compound; space group; case; functional; remark; energy relative to the rocksalt structure [meV/atom]
SeV; P63mc, No. 186; -; DFT-LDA; doubtful: it includes the strain energy of another functional's geometry; 180.6
BaS; P63/mmc, No. 194; NiAs-type input structure; PBE+D3(BJ); doubtful: it includes the strain energy of another functional's geometry; 116.3
GeS; R3m; -; DFT-LDA; doubtful: it includes the strain energy of another functional's geometry; 5.12
WC-type NNb; -; -; GGA-PBE; doubtful: it includes the strain energy of another functional's geometry; -176.3